First-principles data

A C atom (in CO; bonded to O, and to 2 Mo of the surface) of reacted tricarbonyl(1,3-cyclohexadiene)ruthenium (split into C8H8O2Ru (on Mo and O) and CO (on Mo)) on Mo(110), with half a layer of O in threefold hollows (2×1) (coverage 0.89 per nm²) was studied in RPBE ΔSCF on r2SCAN+rVV10 geometries (remark: not checked against measurements; other products may be lower), where its core-level C 1s binding-energy shift (relative to C bonded to O and Ru in gaseous Ru(chd)(CO)3, after adding the adsorbate-free surface's work function) equals -2.65 eV. Within r2SCAN+rVV10, the reaction SiMe2(NMe2)2 → SiMe2(NMe2)* + NMe2* (dissociative adsorption) on m-HfO2(-111) (clean) (surface cell area 1.31 nm²) (remark: not checked against measurements) is found to have an energy of adsorption before reaction, with negative values for bound states of -1.97 eV, a reaction energy from separated reactants to product of -2.01 eV and a reaction energy at the most stable site found, from separated reactants to product of -2.56 eV. the aqueous oxidation of the Ge-Ge bond of Ge(GeH3)2(OH)-GeH3 (a cluster model of germanium) by peracetic acid (3 further explicit waters, etchant at 1 mol/L, one-step oxidation) was studied in PBE0-D3(BJ)/SMD//B3LYP-D4 (remark: this method missed its lab check), where its ΔG of the reactant complex vs. separated reactants (25 °C) equals 12.7 kJ mol⁻¹, its Gibbs energy of the transition state relative to the separated reactants (3 Ge-O bonds form, Ge-Ge breaks and O-O breaks, 25 °C) equals 113.4 kJ/mol and its ΔG of the product complex vs. separated reactants (25 °C) equals -347.4 kJ mol⁻¹. bixbyite indium(III) oxide (Ia-3) was studied in HSE06 (as a correction to r2SCAN forces), where its a equals 10.151 angstrom. Experiment gives it a = 10.11 Å (cubic). A free-standing [100] NW (diameter 0.95 nm) of ruthenium aluminide (Pm-3m) (16 atoms per unit cell, composition Al8Ru8, T = 300 K, transport along the wire axis, projected onto atomic spheres) was studied in r²SCAN (remark: magnetic here, unlike the bulk, perhaps spuriously; functionals differ widely on its moments), where its relative contribution of under-coordinated atoms to the ballistic conductance equals 77.0 %. Within RPBE, Si segregated to the coincidence interface between Mo(110) and Ru(0001) (areal solute density 1/1.05 nm⁻², commensurate 15:16 surface cells, θ = 24.7°, ε(Ru) = 3%, 0.9%) (remark: the same calculation in r2SCAN missed its lab check; an idealized interface, with no sites tried inside the Ru) is found to have a solute-induced change in the work of separation per solute atom in the Rice-Wang model, solute on the Ru side after fracture (negative = embrittling) of 0.02 eV. Within r²SCAN, a Ta dopant on an In site in indium gallium zinc oxide (R3m) (ordered cell, defect charge +2) is found to have an on-site force constant of Ta along the softest direction of 17.0 eV/Å², an on-site force constant of Ta along the intermediate principal axis of 28.1 eV/Å² and a maximum principal value of the onsite force-constant tensor Φ_ii of the tantalum atom of 28.1 eV/Å². Within rev-vdW-DF2//r2SCAN+rVV10, the etch step (*Ge)GeF3 + HF(g) → *GeH + GeF4(g) (HF breaking the last Ge-Ge back bond; once the site has reacted with 2 HF) on H-Ge(111) surface with each top Ge atom singly terminated (1.25 nm² supercell) (remark: r2SCAN+rVV10 missed its lab check on barriers; a barrierless path may exist; may include the relief of strain in an etched pit; other bonds change too) is found to have a back-reaction barrier from an intermediate of 0.73 eV. Within DD-PBE0 + transition-state theory with r2SCAN prefactors, H_O (one H on an O site) in amorphous In-Ga-Zn oxide with In:Ga:Zn = 4:2:3 (per-site values, averaged) (remark: a learned potential made the glass; not checked against measurements; in r2SCAN it would probably ionise first at some sites) is found to have a log10(rate/s⁻¹) at T = 100 °C, metal-bound H hopping to another metal by the lowest-barrier path, charge +1 of -10.9, a log10(rate/s⁻¹) at T = 250 °C, metal-bound H hopping to another metal by the lowest-barrier path, charge +1 of -4.0 and a log10(rate/s⁻¹) at T = 400 °C, metal-bound H hopping to another metal by the lowest-barrier path, charge +1 of -0.2. the gas-phase reaction Ru(CH2CHCHCH2)(PhEt) → Ru(PhEt) + CH2CHCHCH2 (PhEt: ethylbenzene) was studied in a collision-limit estimate on ωB97M(2)//PBE0-D3(BJ) with Lindemann falloff (remark: not checked against measurements; far from the other functionals; the products need a change of spin), where its lg(k_upper / s⁻¹) at 300 °C, 100 Pa of N2 equals -15.6. Within HSE06 on r2SCAN geometries (VASP), arsenic at a substitutional gallium site at the extrinsic stacking fault on the (111) plane in gallium(III) arsenide (F-43m) (charge state 0, relative to its bulk site) (remark: not checked against measurements) is found to have a relative energy of the site in a cubic-stacked layer 1.2 Å from the fault centre towards the anion-terminated face of -0.111 eV, a segregation energy in a hexagonally stacked layer 2.0 Å from the fault centre towards the cation face of -0.057 eV and a site energy at 5.3 Å from the fault center toward the cation face (cubic stacking) of -0.108 eV. Within PBEsol ΔSCF on HSE06 geometries, an O atom (bonded to 2 Al at 1.73 to 1.76 Å with an angle of 115°; 3.3 Å from the defect's centre; 4.7 Å into the amorphous Al2O3 from the interface) at an O vacancy (charge 0; 5.2 Å into the amorphous Al2O3 from the interface) in a stack of amorphous ZrO2/amorphous Al2O3 heterostructure (remark: atoms' shifts narrowly missed their lab check; one small model of the interface) is found to have an O 1s CLS vs. the same atom with the defect absent of -0.06 eV, a ΔE_B^initial(O 1s) vs. the same atom without the defect of -0.01 eV and a final-state component of the O 1s CLS vs. the same atom in the defect-free cell of -0.05 eV. the reaction Co(CO)* → Co* + CO* on Co/Si-terminated CoSi(100) precovered with 13.7 Si per nm² (1.17 nm² surface supercell) was studied in optB88-vdW//rev-vdW-DF2 (remark: this method puts whole depositions too far uphill; an adsorbed state may be short-lived), where its reaction energy relative to isolated adsorbed species, without coadsorbate interactions equals 1.21 eV. B1-phase Al0.67Sc0.33N with La occupying 2.08% of cation sites (zero stress, one Al31Sc16LaN48 special quasirandom structure (SQS)) was studied in HSE06 on r2SCAN+rVV10 geometries (remark: the same calculation in r2SCAN+rVV10 missed its lab check), where its energy relative to the wurtzite phase equals 166.3 meV per formula unit. the gas-phase reaction GaH3(NHMe2) → GaH3 + HNMe2 was studied in a collision-limit estimate on ωB97M(2)//PBE0-D3(BJ) (remark: not checked against measurements), where its upper bound on log10(k∞/s⁻¹) at 200 °C equals 5.5, its upper bound on log10(k∞/s⁻¹) at 300 °C equals 7.5 and its upper bound on log10(k∞/s⁻¹) at 400 °C equals 8.9. a single Mo adatom on one layer of pseudomorphic Al on Ru(0001) was studied in r2SCAN+rVV10 (remark: functionals disagree on its spin; the added element's arrangement is assumed), where its shortest adatom–Al bond length at the global-minimum site equals 2.55 angstrom, its adatom height at the lowest-energy site, relative to the outermost atom of the clean surface equals 1.94 angstrom and its abs(μ_spin) on the adatom (Hirshfeld, lowest site) equals 2.95 Bohr magnetons.